Calculations on Cu2 Ge1 S1 Se2 in Cmc2_1 with LDA yield an energy of formation of -0.3 eV per atom.
Calculations on SrGaTaO5 in C2/c with LDA yield a mean electron mass of 0.67 electron masses.
Calculations on Be1 Ca1 Se2 in Cm with PET-OMAD-S (machine-learned potential) yield an energy of formation of -1.2 eV per atom.
With TASK, we obtain for Ag1 Cd2 In1 S4 in I-42m a hole mass (harmonic mean over directions) of 0.581 m_e.
Calculations on W2IrRh in I4/mmm with MACE-MPA-0 (machine-learned potential) yield a volume of 15 Å³ per atom.
With r²SCAN, we obtain for Ge2 Si4 Ta2 W1 in C222 an energy of formation of -0.3 eV per atom.
Calculations on Nb1 Ru5 in Cmmm with r²SCAN+rVV10 yield a density of states within about 0.2 eV of the Fermi level of 0.972 states/eV per atom.
Calculations on Mg1 Mn6 Se5 Te2 in R3m with MACE-MPA-0 (machine-learned potential) (remark: not the ground state) yield an elastic constant C44 of 12.06 GPa, a Poisson's ratio (Hill average) of 0.341, a longitudinal speed of sound in a polycrystal of 3.788 km/s, a transverse speed of sound in a polycrystal of 1.862 km/s and an elastic Debye temperature of 203.6 K.